DFT results

- Co2GaAl, (110) film, about 8 Å thick, with In for the outermost Al: r²SCAN (remark: doubtful) D(E) averaged from about 0.2 eV below to about 0.2 eV above EF 0.611 states/eV per atom